Simulation summary

Crystal  Space group  Method  Remark  Shear sound speed (polycrystalline) [km s⁻¹]  Elastic-constant Debye temperature TD [K]
RhCo5Ir3  Imm2, #44  MACE-MPA-0 (machine-learned potential)  -  3.114  442.1
Hg2ZnCd3S2Se4  P1  DFT-PBEsol  doubtful: it relaxed to a cell whose proportions differ from the given one's by over 8%  1.663  187.9
Ca2Nb4IrPt3  Amm2, #38  DFT-PBEsol  -  1.278  158.3
Cu4CoSnSiS7  P1, #1  PET-OMat-S+D3(BJ) (machine-learned potential)  not the ground state  2.541  323.5
ordered Fr4HgAs0.5P1.5  Pm, #6  PET-MAD-S 1.6 (machine-learned potential)  -  1.043  97.10
ordered V3Te0.5Se0.5  Pm-3, #200  WC  -  3.674  506.9
Cd4FeOTe3Se  P1, #1  SevenNet-l3i5 (machine-learned potential)  -  1.337  146.8
Sr3CaGe2O8  Amm2  MACE-MPA-0 (machine-learned potential)  -  3.548  498.3
LaCeIr2Ga6  Amm2, #38  PET-OMat-S (machine-learned potential)  -  1.545  191.5
ordered In0.6Al0.4P0.6Sb0.4  Cm, #8  DFT-PBEsol  -  2.570  286.5
CuAg3P4Se4  Pm, #6  PET-OMat-S (machine-learned potential)  -  1.784  211.8
Hf4Ti2Si3Ge  Amm2  PET-OMat-S (machine-learned potential)  -  3.030  386.2
Cs4CuNi3As4  P1, #1  PET-OMat-S (machine-learned potential)  -  1.540  162.2
BaCuSO  Pmmm, #47  DFT-PBEsol  -  2.167  268.4
Y6As4PBi  C2/m, #12  PET-OMAD-S (machine-learned potential)  -  2.762  314.3
Mg4Hf2Zr2Cu3AgIn4  Cmm2  PET-OMAD-S (machine-learned potential)  -  1.884  237.3
YSc3GeBiTe2  Pm, #6  DFT-r2SCAN  -  2.608  290.5
In4GaScN6  Pmm2, #25  MACE-MPA-0 (machine-learned potential)  -  2.867  386.6
ordered AgAl0.25Ga0.75S2  C2, #5  PET-OMAD-S (machine-learned potential)  -  2.099  255.7
InGaSe3  Cc, #9  DFT-PBEsol  -  1.741  193.5
Mo4Ru5Rh3Co4  Fmm2, #42  PET-OMat-S (machine-learned potential)  -  3.513  489.6
Mg6Ir4ZnCdSi4  Cm  MACE-MPA-0 (machine-learned potential)  -  2.823  367.8
BaLa3TeS3  Imma, #74  SevenNet-l3i5 (machine-learned potential)  -  2.171  234.6
ordered WAl0.5In0.5O4  C2/c, #15  CHGNet 0.3.0 (machine-learned potential)  -  2.772  408.4
Cs4Pb4I9Br3  Pm  PET-MAD-S 1.6 (machine-learned potential)  -  1.094  102.8
MoWPt4Ni3  Cm, #8  MACE-MPA-0 (machine-learned potential)  -  2.572  355.9
VCo4Ni  C2/m, #12  SevenNet-0 (machine-learned potential)  -  2.565  388.0
Y2PtSi  Amm2, #38  DFT-PBEsol  -  2.330  278.6
Zn4SSe2Te  Amm2  DFT-PBEsol  -  2.322  272.2
B5P2AsBi2  P1  HSE03  -  4.146  550.8
Cu2CdSiSSe3  Cm  DFT-PBEsol  -  2.235  270.2
Cd2Hg2ZnSe4S  Cm  MACE-MPA-0 (machine-learned potential)  -  1.538  169.1